DFT-PBEsol predicts that ZrTaSb [I4/mmm, #139] has a surface energy for the energetically favored orientation and termination of 0.93 J/m^2 and a WF of the most easily formed facet in its most stable termination of 4.24 eV.
DFT (r2SCAN) gives Ti2NbO6 [P4_2/mnm, #136] a surface energy for the energetically favored orientation and termination of 0.68 J/m^2 and a WF of the most easily formed facet in its most stable termination of 4.70 eV.
DFT (r2SCAN) predicts that hexagonal vanadium diboride has a surface energy for the energetically favored orientation and termination of 2.16 J/m^2 and a WF of the most easily formed facet in its most stable termination of 4.67 eV.
DFT (r2SCAN) predicts that LiTc3As2 [C2/m, #12] has a surface energy for the energetically favored orientation and termination of 0.29 J/m^2.
DFT (r2SCAN) predicts that Mg2Rh3Bi [P-3m1] has a surface energy for the energetically favored orientation and termination of 0.86 J/m^2 and a WF of the most easily formed facet in its most stable termination of 4.18 eV.
DFT (r2SCAN) gives Ta2Rh5Ge [Pbam, #55] a surface energy for the energetically favored orientation and termination of 1.35 J/m^2 and a WF of the most easily formed facet in its most stable termination of 4.83 eV.
DFT (r2SCAN) predicts that MgPdTe [F-43m, #216] has a surface energy for the energetically favored orientation and termination of 0.53 J/m^2.
DFT (r2SCAN) predicts that Zr4BN [Imma, #74] has a surface energy for the energetically favored orientation and termination of 1.86 J/m^2 and a WF of the most easily formed facet in its most stable termination of 4.28 eV.
DFT (r2SCAN) predicts that V5Au [Cmmm, #65] has a surface energy for the energetically favored orientation and termination of 1.62 J/m^2.
DFT (r2SCAN) gives Zr3Ni3C [Fd-3m] a surface energy for the energetically favored orientation and termination of 1.97 J/m^2 and a WF of the most easily formed facet in its most stable termination of 3.45 eV.
DFT (r2SCAN) predicts that Ta6MoFe [I4/mmm, #139] has a surface energy for the energetically favored orientation and termination of 2.69 J/m^2 and a WF of the most easily formed facet in its most stable termination of 4.70 eV.
DFT (r2SCAN) predicts that Hf2AuAl3 [R-3m] has a surface energy for the energetically favored orientation and termination of 1.43 J/m^2.
DFT (r2SCAN) gives Ti5Al2C3 MAX phase a surface energy for the energetically favored orientation and termination of 1.84 J/m^2 and a WF of the most easily formed facet in its most stable termination of 4.25 eV.
DFT (r2SCAN) gives Sc5SbTe4 [I4/m, #87] a surface energy for the energetically favored orientation and termination of 0.35 J/m^2 and a WF of the most easily formed facet in its most stable termination of 3.63 eV.
DFT (r2SCAN) predicts that BaIrAs [P2_13, #198] has a surface energy for the energetically favored orientation and termination of 0.67 J/m^2.
DFT (r2SCAN) gives TaTeS [P2/m, #10] a surface energy for the energetically favored orientation and termination of 0.06 J/m^2 and a WF of the most easily formed facet in its most stable termination of 4.61 eV.
DFT (r2SCAN) predicts that LaPtSi2 [Cmcm, #63] has a surface energy for the energetically favored orientation and termination of 1.17 J/m^2.
DFT (r2SCAN) gives Hf2ZrN2 [R-3m] a surface energy for the energetically favored orientation and termination of 1.71 J/m^2 and a WF of the most easily formed facet in its most stable termination of 3.30 eV.
r²SCAN+rVV10 predicts that InGeTe2 [R-3m] has a surface energy for the energetically favored orientation and termination of 0.29 J/m^2 and a WF of the most easily formed facet in its most stable termination of 4.78 eV.
DFT (r2SCAN) gives rock salt scandium antimonide a surface energy for the energetically favored orientation and termination of 0.59 J/m^2 and a WF of the most easily formed facet in its most stable termination of 4.28 eV.
DFT (r2SCAN) predicts that RbSn4O8 [I4/m, #87] has a surface energy for the energetically favored orientation and termination of 0.10 J/m^2.
DFT (r2SCAN) predicts that Sc3CO2 [Immm, #71] has a surface energy for the energetically favored orientation and termination of 1.70 J/m^2 and a WF of the most easily formed facet in its most stable termination of 2.65 eV.
DFT (r2SCAN) gives Hf5C4O [C2/m, #12] a surface energy for the energetically favored orientation and termination of 1.78 J/m^2 and a WF of the most easily formed facet in its most stable termination of 3.00 eV.
DFT (r2SCAN) predicts that Ti3TaC4 [Pm-3m] has a surface energy for the energetically favored orientation and termination of 1.64 J/m^2 and a WF of the most easily formed facet in its most stable termination of 3.88 eV.